Relaxed structures from a DFT study of Ag on Zn's site next to N on O's site in ZnO (P63mc)

They can include metastable forms, forms that only their symmetry keeps from distorting, and reference structures, such as a clean host or a free molecule. Many lattices were held, and may come from another functional. Learned potentials proposed many of the starting structures, and made any amorphous part.

A supercell with the defect (1 Ag, 1 N, 69 O and 69 Zn atoms, charge +1, net moment 1 μB), relaxed in HSE06:
140
Lattice="0 11.2078 -5.2115 8.0885 -8.4059 -5.2115 -8.0885 -8.4059 -5.2115" pbc="T T T"
O 0.009 -9.356 -13.657
O 1.157 -6.262 -13.724
O -0.06 -3.654 -13.662
Zn -0.276 -7.588 -12.96
Zn -1.639 -4.653 -13.044
Zn 1.579 -4.359 -12.954
Zn -3.231 -1.868 -13.037
Zn -0.03 -1.793 -13.032
Zn 3.263 -1.831 -13.024
O -1.599 -10.268 -11.066
O -3.23 -7.452 -11.072
O -1.618 -4.654 -11.063
O -3.262 -1.825 -11.055
O -0.003 -13.064 -11.05
O 1.63 -10.271 -11.049
O -0.006 -7.474 -11.047
O 3.262 -7.494 -11.008
O 1.619 -4.655 -11.04
O -0.009 -1.852 -11.05
O 3.233 -1.871 -11.047
O -1.671 0.946 -11.049
O 1.599 0.926 -11.046
O 4.84 0.935 -11.035
Ag -5.947 1.568 -10.979
Zn 0.018 -14.964 -10.442
Zn 1.621 -12.153 -10.431
Zn -1.613 -12.14 -10.431
Zn 0.017 -9.354 -10.408
Zn -1.628 -6.511 -10.415
Zn 1.623 -6.538 -10.45
Zn -3.243 -3.724 -10.446
Zn -0.018 -3.717 -10.411
Zn 3.255 -3.727 -10.398
Zn -4.88 -0.953 -10.403
Zn -1.625 -0.924 -10.418
Zn 1.621 -0.936 -10.414
Zn 4.857 -0.929 -10.42
Zn -3.241 1.905 -10.4
Zn -0.01 1.87 -10.438
Zn 3.225 1.872 -10.438
Zn 6.504 1.867 -10.445
N -5.877 1.527 -8.86
O -3.214 -9.312 -8.471
O -4.84 -6.526 -8.476
O 1.623 -6.546 -8.475
O -3.214 -3.781 -8.473
O 6.473 -3.756 -8.454
O 0.035 1.879 -8.465
O 3.205 1.888 -8.459
O 6.389 1.889 -8.457
O 1.607 4.683 -8.455
O -1.648 -12.101 -8.45
O 1.625 -12.143 -8.446
O 0.009 -9.343 -8.438
O 3.24 -9.347 -8.421
O -1.609 -6.553 -8.45
O 4.855 -6.543 -8.426
O -6.468 -3.736 -8.449
O 0.006 -3.744 -8.444
O 3.243 -3.736 -8.424
O -4.777 -1.032 -8.45
O -1.59 -0.95 -8.444
O 1.634 -0.941 -8.431
O 4.856 -0.94 -8.43
O -3.123 1.853 -8.447
O -4.838 4.685 -8.441
O -1.627 4.666 -8.449
O 4.835 4.686 -8.448
Zn -1.61 -10.25 -7.815
Zn 1.625 -10.28 -7.808
Zn 4.868 -10.266 -7.793
Zn 0.013 -7.472 -7.825
Zn 3.234 -7.474 -7.817
Zn -3.242 -7.444 -7.819
Zn -4.85 -4.668 -7.819
Zn -1.602 -4.693 -7.82
Zn 1.623 -4.687 -7.837
Zn 4.863 -4.68 -7.813
Zn -3.157 -1.956 -7.809
Zn -6.455 -1.876 -7.809
Zn 0.026 -1.885 -7.813
Zn 3.244 -1.874 -7.794
Zn 6.467 -1.907 -7.835
Zn -1.515 0.91 -7.812
Zn 1.625 0.931 -7.822
Zn 4.787 0.939 -7.842
Zn -3.231 3.729 -7.808
Zn -0.002 3.743 -7.831
Zn 3.219 3.75 -7.833
Zn -1.613 6.531 -7.81
Zn 1.598 6.537 -7.82
Zn -4.502 0.726 -7.669
O -6.457 -7.374 -5.9
O 1.611 -4.682 -5.86
O 0.002 3.739 -5.855
O 3.231 3.753 -5.855
O -0.073 9.282 -5.901
O -3.243 -7.474 -5.841
O -0.01 -7.475 -5.849
O 3.226 -7.467 -5.843
O 6.468 -7.467 -5.834
O -1.617 -4.676 -5.848
O 4.862 -4.672 -5.838
O -4.833 -4.645 -5.843
O -3.223 -1.87 -5.843
O 0.007 -1.87 -5.832
O 3.242 -1.865 -5.789
O -1.61 0.933 -5.847
O 1.621 0.936 -5.839
O -3.244 3.72 -5.835
O -1.631 6.515 -5.833
O 1.62 6.547 -5.84
Zn 3.231 -3.776 -5.262
Zn 4.893 -0.906 -5.268
Zn -4.871 -6.521 -5.224
Zn -1.617 -6.535 -5.211
Zn 1.609 -6.545 -5.218
Zn 4.852 -6.547 -5.218
Zn -3.22 -3.737 -5.201
Zn 0 -3.748 -5.228
Zn -4.841 -0.977 -5.168
Zn -1.614 -0.931 -5.215
Zn 1.602 -0.918 -5.227
Zn -3.201 1.874 -5.171
Zn 0.002 1.88 -5.222
Zn 3.24 1.888 -5.233
Zn -1.617 4.656 -5.22
Zn 1.611 4.666 -5.213
Zn -0.017 7.482 -5.228
O -0.003 -3.752 -3.26
O 3.228 -3.755 -3.253
O -1.629 -0.918 -3.251
O -0.015 1.879 -3.259
O -3.216 -3.722 -3.228
O 1.625 -0.933 -3.193
Zn 3.279 -1.884 -2.929
Zn -0.05 -1.892 -2.624
Zn -1.608 0.935 -2.593
Zn 1.613 0.996 -2.623
Zn 0.006 3.733 -2.598

A supercell with the defect (1 Ag, 1 N, 69 O and 69 Zn atoms, charge +1, net moment 3 μB), relaxed in HSE06:
140
Lattice="0 11.2078 -5.2115 8.0885 -8.4059 -5.2115 -8.0885 -8.4059 -5.2115" pbc="T T T"
O 0.002 -9.342 -13.661
O 0.004 -3.736 -13.656
Zn -0.018 -7.487 -13.009
Zn -1.612 -4.674 -13.031
Zn 1.62 -4.643 -13.003
Zn -3.226 -1.88 -13.044
Zn 0.003 -1.866 -13.027
Zn 3.236 -1.862 -13.021
O 0 -13.068 -11.052
O -1.61 -10.273 -11.051
O -3.232 -7.463 -11.056
O -1.608 -4.674 -11.054
O -3.226 -1.882 -11.058
N -4.726 0.855 -11.101
O -1.604 0.931 -11.055
O 1.62 -10.273 -11.048
O -0.001 -7.478 -11.037
O 3.243 -7.48 -11.021
O 1.621 -4.664 -11.031
O 0.001 -1.868 -11.049
O 3.235 -1.873 -11.045
O 1.623 0.924 -11.047
O 4.85 0.927 -11.045
Ag -6.315 1.783 -10.48
Zn -0.021 -14.925 -10.415
Zn -1.617 -12.139 -10.425
Zn 1.618 -12.14 -10.421
Zn 0.006 -9.343 -10.414
Zn -1.612 -6.538 -10.421
Zn 1.617 -6.537 -10.422
Zn -3.223 -3.765 -10.428
Zn 0.002 -3.733 -10.417
Zn 3.237 -3.733 -10.404
Zn -4.85 -1.08 -10.386
Zn -1.608 -0.941 -10.422
Zn 1.621 -0.941 -10.415
Zn 4.848 -0.938 -10.417
Zn -3.109 1.939 -10.384
Zn 0.029 1.87 -10.425
Zn 3.235 1.866 -10.425
Zn 6.45 1.874 -10.418
O -3.225 -9.331 -8.454
O -4.849 -6.532 -8.459
O -6.472 -3.732 -8.452
O -3.237 -3.733 -8.454
O -1.627 4.664 -8.451
O -1.619 -12.141 -8.443
O 1.618 -12.145 -8.445
O 0.004 -9.341 -8.438
O 3.234 -9.343 -8.432
O -1.616 -6.536 -8.443
O 1.617 -6.539 -8.442
O 4.852 -6.537 -8.431
O -0.003 -3.733 -8.441
O 3.237 -3.732 -8.426
O 6.471 -3.736 -8.445
O -4.852 -0.936 -8.446
O -1.623 -0.932 -8.448
O 1.618 -0.934 -8.434
O 4.853 -0.934 -8.435
O -3.238 1.867 -8.447
O -0.005 1.867 -8.45
O 3.235 1.868 -8.445
O 6.477 1.865 -8.447
O -4.853 4.672 -8.448
O 1.614 4.665 -8.449
O 4.857 4.664 -8.447
O -6.464 1.867 -8.325
Zn -1.605 -10.277 -7.828
Zn 1.621 -10.28 -7.813
Zn 4.851 -10.276 -7.811
Zn -3.234 -7.455 -7.831
Zn 0.003 -7.471 -7.821
Zn 3.233 -7.473 -7.816
Zn -4.854 -4.663 -7.826
Zn -1.619 -4.667 -7.822
Zn 1.614 -4.673 -7.824
Zn 4.856 -4.67 -7.814
Zn -6.481 -1.874 -7.805
Zn -3.225 -1.877 -7.808
Zn -0.002 -1.868 -7.821
Zn 3.236 -1.865 -7.808
Zn 6.471 -1.872 -7.82
Zn -4.829 0.918 -7.764
Zn -1.608 0.927 -7.81
Zn 1.618 0.938 -7.825
Zn 4.852 0.938 -7.826
Zn -3.241 3.746 -7.802
Zn -0.006 3.735 -7.827
Zn 3.235 3.735 -7.827
Zn -1.625 6.533 -7.822
Zn 1.605 6.525 -7.833
O -6.466 -7.375 -5.883
O -0.077 9.286 -5.884
O -3.236 -7.461 -5.844
O -0.005 -7.475 -5.84
O 3.235 -7.475 -5.836
O 6.476 -7.475 -5.837
O -4.848 -4.651 -5.848
O -1.624 -4.663 -5.844
O 1.612 -4.675 -5.842
O 4.86 -4.674 -5.833
O -3.24 -1.864 -5.841
O -0.009 -1.866 -5.84
O 3.237 -1.866 -5.813
O -1.624 0.937 -5.842
O 1.614 0.943 -5.842
O -3.244 3.729 -5.833
O -0.01 3.736 -5.849
O 3.234 3.743 -5.846
O -1.632 6.522 -5.844
O 1.609 6.528 -5.846
Zn -4.836 -6.496 -5.205
Zn -1.603 -6.517 -5.215
Zn 1.617 -6.543 -5.219
Zn 4.851 -6.544 -5.216
Zn 3.234 -3.756 -5.246
Zn -3.233 -3.725 -5.207
Zn -0.002 -3.737 -5.226
Zn -4.854 -0.943 -5.191
Zn -1.627 -0.928 -5.217
Zn 1.601 -0.923 -5.247
Zn 4.872 -0.921 -5.245
Zn -3.232 1.869 -5.191
Zn -0.01 1.872 -5.223
Zn 3.238 1.873 -5.229
Zn 1.605 4.643 -5.216
Zn -1.627 4.659 -5.209
Zn -0.025 7.435 -5.209
O -3.237 -3.735 -3.232
O -0.003 -3.745 -3.245
O 3.233 -3.749 -3.242
O -1.629 -0.927 -3.241
O 1.61 -0.929 -3.242
O -0.011 1.875 -3.246
Zn 3.244 -1.872 -2.799
Zn -0.025 -1.876 -2.65
Zn 1.61 0.959 -2.652
Zn -1.62 0.936 -2.605
Zn -0.002 3.739 -2.607
